When La3SnTe2 [Immm] is calculated with r²SCAN+rVV10, the absorptive part of the interband relative permittivity at 3 eV is 7.0 and the absorptive part of the interband relative permittivity at 5 eV is 8.6.